First-principles data

orthorhombic RbGeH₃ in Pnma, gap: HSE06, wavelength: 589, thickness: 500 by r2SCAN+rVV10 with independent particles and HSE06's gap, at 589 nm → refractive index at 589 nm, if that lies below the direct gap 1.99, birefringence at 589 nm, if that lies below the direct gap 0.055
Sr3MnNb2O9 in P321, gap: HSE06, wavelength: 589, thickness: 500 by r2SCAN+U with independent particles and HSE06's gap, at 589 nm → refractive index at 589 nm, if that lies below the direct gap 2.17, birefringence at 589 nm, if that lies below the direct gap 0.032
tetragonal Pb₂ZrVO₆ in I4mm, gap: HSE06, wavelength: 589, thickness: 500 by r2SCAN+U with independent particles and HSE06's gap, at 589 nm → refractive index at 589 nm, if that lies below the direct gap 2.36, birefringence at 589 nm, if that lies below the direct gap 0.056
orthorhombic Cs₂Li₂HfTe₄ in C222, gap: HSE06, wavelength: 589, thickness: 500 by r2SCAN+rVV10 with independent particles and HSE06's gap, at 589 nm → refractive index at 589 nm, if that lies below the direct gap 2.40, birefringence at 589 nm, if that lies below the direct gap 0.023
LuAlO3 in Pnma, gap: G0W0, wavelength: 589, thickness: 500 by r2SCAN with independent particles and G0W0's gap, at 589 nm → refractive index at 589 nm, if that lies below the direct gap 1.89, birefringence at 589 nm, if that lies below the direct gap 0.029
monoclinic Li₄ZrTiO₆ in C2, gap: G0W0, wavelength: 589, thickness: 500 by r2SCAN with independent particles and G0W0's gap, at 589 nm → refractive index at 589 nm, if that lies below the direct gap 2.00, birefringence at 589 nm, if that lies below the direct gap 0.083
orthorhombic As₂O₃ in Fdd2, gap: HSE06, wavelength: 589, thickness: 500 by r2SCAN+rVV10 with independent particles and HSE06's gap, at 589 nm → refractive index at 589 nm, if that lies below the direct gap 1.87, birefringence at 589 nm, if that lies below the direct gap 0.113